Simulation summary

Q: What does rVV10 give for Bi1 Pd1 Sn1 (space group R$\bar{3}$m)?
A: The incompressibility is 72 GPa.

Task: estimate the PET-OMAD-S (machine-learned potential) result for Ta1 W3 (space group Immm).
Answer: incompressibility 264 GPa

Task: estimate the PET-OMAD-S (machine-learned potential) result for CsCaBiBr6 (space group P-31c).
Answer: incompressibility 7 GPa

Q: What does MACE-MPA-0 (machine-learned potential) give for Al1 K1 O6 Pb1 Sn1 (space group R3)?
A: The incompressibility is 113 GPa.

Task: estimate the DFT (r2SCAN) result for orthorhombic calcium titanate.
Answer: incompressibility 191 GPa
Experiment gives CaTiO3 (Pnma) a bulk modulus of 176 GPa.

Q: What does DFT-PBEsol give for Hf2 Mo2 V3 (space group R$\bar{3}$m)?
A: The incompressibility is 179 GPa.

Task: estimate the DFT-PBEsol result for Ag2 Au1 (space group P$\bar{3}$m1).
Answer: incompressibility 137 GPa

Task: estimate the SevenNet-0+D3(BJ) (machine-learned potential) result for Ge2 In3 O14 Sr3 Ta1 (space group P321).
Answer: incompressibility 88 GPa